Relaxed structures from a DFT study of these cases:
- Cu in place of one Si atom in the top plane of the Si/Ti-terminated TiSi(210) surface; axes b < c < a
- Cu in place of one Si atom 0.7 Å below the Si/Ti-terminated TiSi(210) surface; axes b < c < a
- Cu in place of one Si atom 3.4 Å below the Si/Ti-terminated TiSi(210) surface; axes b < c < a
- Cu in place of one Si atom 5.0 Å below the Si/Ti-terminated TiSi(210) surface; axes b < c < a

They can include metastable forms, forms that only their symmetry keeps from distorting, and reference structures, such as a clean host or a free molecule. Many lattices were held, and may come from another functional. Learned potentials proposed many of the starting structures, and made any amorphous part.

A slab (1 Cu, 39 Si and 40 Ti atoms), relaxed in rev-vdW-DF2 with the first 24 atoms held:
80
Lattice="10.9641 0 0 -4.5495 8.8918 0 0 0 24" pbc="T T F"
Si 2.249 3.132 5.5
Si 7.063 4.437 5.5
Si -0.026 7.578 5.5
Si 4.788 8.883 5.5
Ti 0.701 1.08 5.642
Ti 4.493 4.382 5.642
Ti -1.574 5.526 5.642
Ti 2.218 8.828 5.642
Ti 3.853 1.25 6.136
Ti 8.75 2.393 6.136
Ti 1.578 5.696 6.136
Ti 6.475 6.839 6.136
Si 6.18 2.338 6.278
Si 0.03 3.644 6.278
Si 3.905 6.785 6.278
Si -2.245 8.089 6.278
Si -0.157 1.901 7.926
Si 4.657 3.206 7.926
Si -2.432 6.347 7.926
Si 2.382 7.652 7.926
Ti 2.087 3.151 8.068
Ti 6.984 4.295 8.068
Ti -0.188 7.597 8.068
Ti 4.709 8.741 8.068
Ti 1.443 0.031 8.576
Ti 6.35 1.152 8.578
Ti -0.831 4.477 8.573
Ti 4.077 5.598 8.572
Si 3.771 1.112 8.7
Si 8.592 2.408 8.699
Si 1.497 5.559 8.696
Si 6.317 6.854 8.699
Si 8.409 0.681 10.367
Si 2.265 1.978 10.37
Si 6.136 5.124 10.364
Si -0.01 6.426 10.366
Ti -0.313 1.92 10.494
Ti 4.588 3.068 10.491
Ti -2.586 6.366 10.493
Ti 2.311 7.516 10.492
Ti 7.749 3.242 10.975
Ti 1.684 4.389 10.971
Ti 5.474 7.688 10.975
Ti -0.593 8.836 10.982
Si -0.883 4.326 11.137
Si 3.925 5.642 11.142
Si -3.159 8.769 11.144
Si 6.196 1.202 11.155
Si -0.134 0.771 12.758
Si 3.755 3.879 12.751
Si -2.406 5.218 12.755
Si 1.483 8.325 12.754
Ti 8.248 0.722 12.962
Ti 2.203 1.813 12.966
Ti 5.974 5.168 12.961
Ti -0.075 6.264 12.953
Ti -0.736 3.157 13.437
Ti 3.071 6.446 13.44
Ti -3.001 7.605 13.443
Ti 5.338 1.998 13.47
Si 7.636 3.165 13.541
Si 1.546 4.344 13.536
Si 5.369 7.604 13.547
Si -0.715 8.789 13.561
Ti 3.607 3.973 15.246
Ti -0.183 0.644 15.268
Ti -2.463 5.084 15.26
Ti 1.349 8.318 15.257
Si 6.2 3.927 15.425
Si -0.956 7.161 15.438
Si 3.926 8.375 15.446
Si 1.343 2.731 15.455
Ti 2.933 0.795 15.701
Ti 7.922 1.928 15.675
Ti 0.698 5.281 15.684
Ti 5.614 6.356 15.691
Cu 5.254 1.866 16.053
Si -0.899 3.195 16.104
Si 2.983 6.297 16.118
Si -3.198 7.628 16.114

A slab (1 Cu, 39 Si and 40 Ti atoms), relaxed in rev-vdW-DF2 with the first 24 atoms held:
80
Lattice="10.9641 0 0 -4.5495 8.8918 0 0 0 24" pbc="T T F"
Si 2.249 3.132 5.5
Si 7.063 4.437 5.5
Si -0.026 7.578 5.5
Si 4.788 8.883 5.5
Ti 0.701 1.08 5.642
Ti 4.493 4.382 5.642
Ti -1.574 5.526 5.642
Ti 2.218 8.828 5.642
Ti 3.853 1.25 6.136
Ti 8.75 2.393 6.136
Ti 1.578 5.696 6.136
Ti 6.475 6.839 6.136
Si 6.18 2.338 6.278
Si 0.03 3.644 6.278
Si 3.905 6.785 6.278
Si -2.245 8.089 6.278
Si -0.157 1.901 7.926
Si 4.657 3.206 7.926
Si -2.432 6.347 7.926
Si 2.382 7.652 7.926
Ti 2.087 3.151 8.068
Ti 6.984 4.295 8.068
Ti -0.188 7.597 8.068
Ti 4.709 8.741 8.068
Ti 1.444 0.03 8.574
Ti 6.353 1.152 8.573
Ti -0.832 4.475 8.577
Ti 4.076 5.597 8.573
Si 3.772 1.111 8.699
Si 8.591 2.409 8.698
Si 1.497 5.558 8.697
Si 6.318 6.855 8.699
Si 8.413 0.682 10.366
Si 2.265 1.979 10.365
Si 6.136 5.126 10.365
Si -0.006 6.427 10.365
Ti -0.313 1.928 10.493
Ti 4.588 3.068 10.493
Ti -2.584 6.365 10.5
Ti 2.318 7.515 10.49
Ti 7.75 3.247 10.976
Ti 1.684 4.388 10.975
Ti 5.473 7.689 10.974
Ti -0.59 8.835 10.983
Si 6.201 1.199 11.141
Si 3.926 5.643 11.143
Si -3.158 8.772 11.135
Si -0.884 4.332 11.15
Si -0.136 0.773 12.755
Si 3.758 3.883 12.756
Si -2.395 5.235 12.787
Si 1.484 8.333 12.758
Ti -0.053 6.26 12.948
Ti 8.248 0.724 12.96
Ti 2.2 1.821 12.955
Ti 5.977 5.166 12.958
Ti 5.355 2.009 13.436
Ti -0.724 3.155 13.438
Ti 3.07 6.45 13.443
Ti -3.032 7.623 13.421
Si 7.652 3.163 13.545
Si 1.555 4.344 13.549
Si 5.364 7.606 13.543
Si -0.715 8.788 13.566
Ti -0.164 0.632 15.269
Ti 3.628 3.912 15.267
Ti -2.461 5.085 15.304
Cu -0.98 7.171 15.291
Ti 1.37 8.366 15.269
Si 1.344 2.728 15.438
Si 6.207 3.918 15.443
Si 3.942 8.37 15.44
Ti 2.953 0.811 15.693
Ti 7.905 1.913 15.689
Ti 0.687 5.303 15.681
Ti 5.628 6.36 15.686
Si 5.267 1.827 16.104
Si -0.893 3.186 16.114
Si 3.004 6.28 16.108
Si -3.155 7.604 16.084

A slab (1 Cu, 39 Si and 40 Ti atoms), relaxed in rev-vdW-DF2 with the first 24 atoms held:
80
Lattice="10.9641 0 0 -4.5495 8.8918 0 0 0 24" pbc="T T F"
Si 2.249 3.132 5.5
Si 7.063 4.437 5.5
Si -0.026 7.578 5.5
Si 4.788 8.883 5.5
Ti 0.701 1.08 5.642
Ti 4.493 4.382 5.642
Ti -1.574 5.526 5.642
Ti 2.218 8.828 5.642
Ti 3.853 1.25 6.136
Ti 8.75 2.393 6.136
Ti 1.578 5.696 6.136
Ti 6.475 6.839 6.136
Si 6.18 2.338 6.278
Si 0.03 3.644 6.278
Si 3.905 6.785 6.278
Si -2.245 8.089 6.278
Si -0.157 1.901 7.926
Si 4.657 3.206 7.926
Si -2.432 6.347 7.926
Si 2.382 7.652 7.926
Ti 2.087 3.151 8.068
Ti 6.984 4.295 8.068
Ti -0.188 7.597 8.068
Ti 4.709 8.741 8.068
Ti 1.443 0.029 8.579
Ti 6.353 1.148 8.573
Ti -0.829 4.479 8.589
Ti 4.079 5.596 8.575
Si 3.774 1.115 8.699
Si 8.593 2.407 8.694
Si 1.498 5.561 8.7
Si 6.319 6.85 8.702
Si 8.414 0.681 10.365
Si 2.268 1.982 10.367
Si 6.164 5.133 10.392
Si -0.012 6.418 10.371
Ti -0.31 1.937 10.497
Ti 4.593 3.076 10.492
Ti -2.579 6.387 10.474
Ti 2.314 7.511 10.492
Ti 7.744 3.218 10.953
Ti 1.675 4.393 10.978
Ti 5.476 7.688 10.975
Ti -0.591 8.832 10.977
Si 6.196 1.195 11.141
Si 3.931 5.64 11.143
Si -3.157 8.778 11.15
Si -0.913 4.356 11.191
Cu -2.407 5.181 12.738
Si -0.133 0.773 12.754
Si 3.758 3.883 12.759
Si 1.494 8.333 12.761
Ti 8.251 0.735 12.956
Ti 2.203 1.825 12.964
Ti 5.957 5.182 12.974
Ti -0.053 6.277 12.972
Ti 3.087 6.456 13.445
Ti 5.378 2.022 13.451
Ti -0.691 3.133 13.465
Si 7.676 3.212 13.534
Si 1.562 4.355 13.547
Ti -2.994 7.621 13.458
Si 5.377 7.617 13.548
Si -0.708 8.813 13.543
Ti -0.169 0.657 15.267
Ti 3.637 3.938 15.271
Ti -2.437 5.116 15.272
Ti 1.365 8.39 15.27
Si 6.226 3.939 15.431
Si -0.925 7.197 15.419
Si 3.947 8.389 15.443
Si 1.352 2.744 15.456
Ti 2.995 0.856 15.703
Ti 7.921 1.938 15.678
Ti 0.709 5.296 15.692
Ti 5.646 6.38 15.693
Si 5.29 1.864 16.119
Si -0.889 3.217 16.127
Si 3.012 6.304 16.113
Si -3.161 7.665 16.12

A slab (1 Cu, 39 Si and 40 Ti atoms), relaxed in rev-vdW-DF2 with the first 24 atoms held:
80
Lattice="10.9641 0 0 -4.5495 8.8918 0 0 0 24" pbc="T T F"
Si 2.249 3.132 5.5
Si 7.063 4.437 5.5
Si -0.026 7.578 5.5
Si 4.788 8.883 5.5
Ti 0.701 1.08 5.642
Ti 4.493 4.382 5.642
Ti -1.574 5.526 5.642
Ti 2.218 8.828 5.642
Ti 3.853 1.25 6.136
Ti 8.75 2.393 6.136
Ti 1.578 5.696 6.136
Ti 6.475 6.839 6.136
Si 6.18 2.338 6.278
Si 0.03 3.644 6.278
Si 3.905 6.785 6.278
Si -2.245 8.089 6.278
Si -0.157 1.901 7.926
Si 4.657 3.206 7.926
Si -2.432 6.347 7.926
Si 2.382 7.652 7.926
Ti 2.087 3.151 8.068
Ti 6.984 4.295 8.068
Ti -0.188 7.597 8.068
Ti 4.709 8.741 8.068
Ti 1.452 0.033 8.573
Ti 6.355 1.153 8.581
Ti -0.825 4.484 8.573
Ti 4.081 5.601 8.562
Si 3.777 1.113 8.695
Si 8.597 2.413 8.702
Si 1.515 5.559 8.713
Si 6.321 6.851 8.702
Si 8.416 0.683 10.364
Si 2.273 1.98 10.367
Si 6.081 5.14 10.375
Si -0.009 6.425 10.367
Ti -0.304 1.917 10.497
Ti 4.604 3.033 10.487
Ti -2.596 6.359 10.495
Ti 2.314 7.523 10.49
Ti 7.751 3.256 10.975
Ti 1.677 4.385 10.976
Ti 5.498 7.714 10.967
Ti -0.576 8.841 10.973
Si -0.877 4.321 11.141
Si -3.143 8.773 11.143
Si 6.216 1.2 11.155
Cu 3.968 5.633 11.173
Si 3.765 3.933 12.718
Si -0.118 0.768 12.763
Si -2.387 5.223 12.762
Si 1.496 8.335 12.758
Ti 8.265 0.723 12.961
Ti 2.222 1.831 12.959
Ti 6.014 5.161 12.993
Ti -0.048 6.265 12.958
Ti 5.355 2.021 13.445
Ti -0.701 3.16 13.448
Si 7.665 3.159 13.549
Si 1.576 4.351 13.544
Ti 3.074 6.463 13.475
Ti -2.987 7.612 13.451
Si 5.372 7.591 13.52
Si -0.705 8.799 13.544
Ti -0.16 0.644 15.27
Ti 3.646 3.936 15.255
Ti -2.428 5.094 15.272
Ti 1.369 8.377 15.272
Si 1.359 2.74 15.439
Si 6.231 3.935 15.445
Si -0.917 7.186 15.446
Si 3.954 8.378 15.434
Ti 2.997 0.845 15.692
Ti 7.925 1.924 15.702
Ti 0.723 5.291 15.693
Ti 5.651 6.379 15.694
Si 5.295 1.851 16.114
Si -0.877 3.2 16.116
Si 3.022 6.295 16.134
Si -3.152 7.653 16.119
